DFT results

Task: estimate the rev-vdW-DF2//r2SCAN+rVV10 result for the reaction O(g) → O(surface) on initially bare Pd(111), after adsorbing 5.1 O per nm² (0.79 nm² cell) (remark: r2SCAN+rVV10 missed its lab check; a rebuilt layer, which a real surface needn't reach; its electronic state is in doubt; r2SCAN+rVV10's magnetism here may be an artefact).
Answer: mean ΔE$_{rxn}$ from zero up to this coverage -4.37 eV

Q: What does LAK ΔSCF on r2SCAN geometries give for an O atom (of a hydroxyl; neighbours Zn at 2.16 Å (which has 4 O), Zn at 2.19 Å (4 O), Zn at 2.19 Å (4 O); H at 0.974 Å; 0.97 Å from the defect) at interstitial H (charge -1; as a hydroxyl; nearest metals Zn at 2.3 Å, Zn at 2.5 Å, Zn at 2.8 Å, Zn at 3.0 Å and Zn at 3.4 Å) in amorphous Ga-Zn oxide (Ga:Zn = 1:5) (remark: a learned potential made the glass; metals trap two of the electrons, and in HSE06 such forms are almost never as stable as charge +1; includes a lasting rearrangement of the glass; without the cell's charged background, about 0.2 eV higher per unit of positive charge)?
A: The ΔBE(O 1s) relative to the O mean in the defect-free film is 1.11 eV.